DFT results

| Formula | Space group | System | Functional | Remark | Result |
|---|---|---|---|---|---|
| orthorhombic Pb2ZrTiO6 | Pmm2 | - | PBEsol | doubtful | me* 1.01 mₑ |
| monoclinic BaSrTi2O6 | Pm | - | CHGNet 0.3.0 (machine-learned potential) | - | atomic volume 13 Å3/atom |
| rhombohedral Rh3Cu3In2 | R-3m | - | PBE | - | atomic volume 15 Å3/atom |
| Al2PSb | R3m | -0.5% biaxial strain in the (0001) plane | GW (G0W0@PBE) | - | calculated energy band gap 1.2 eV |
| triclinic Zr3Se2S4 | P-1 | +0.5% biaxial strain in the (001) plane | PBE+D3(BJ) | - | hole effective mass (harmonic mean over directions) 0.516 mₑ; energy relative to the unstrained structure 0.360 meV atom⁻¹; direction-averaged in-plane stress σip (positive for tension) 0.732 GPa |
| monoclinic Si4Ge3Sn | Cm | +0.8% uniaxial strain along [010] | PBE | - | atomic volume 23 Å3/atom |
| Hf2TeSeS2 | - | freestanding sheet, +1% biaxial strain in its plane | LDA | - | calculated energy band gap 0.6 eV |
| tetragonal ScInN2 | P4/mmm | - | PBE | - | formation enthalpy -0.7 eV atom⁻¹ |